Simulation summary

Crystal; Space group; System; Method; Mass-weighted displacement ΔQ between the charge states (+3/+2) [amu^½ Å]; Largest displacement of an atom between the charge states (+3/+2) [Å]
InGaZnO₄; P2/m; substitutional Tc impurity at the Ga site, ordered cations, spin moment of 1 μB in the +3 charge state and 2 μB in the +2 charge state; HSE06; 2.16; 0.08